First-principles data

| Crystal | Space group | System | Method | Shortest interatomic distance involving As [Å] |
|---|---|---|---|---|
| AsOF | P21 | started as P1 | rev-vdW-DF2 | 1.809 |